{"formula": "Ru(C6H6)(chd) adsorbed on Ru(0001) precovered with 7.5 CO per nm²", "case": "1.59 nm² cell, chd: 1,3-cyclohexadiene", "xc": "r2SCAN+rVV10//rev-vdW-DF2", "remark": "the same calculation in rev-vdW-DF2 missed its lab check on clean surfaces", "adsorption energy, with more negative values meaning stronger binding [eV]": -2.32, "weakening of adsorption relative to the clean surface (positive if weaker) [eV]": -0.17}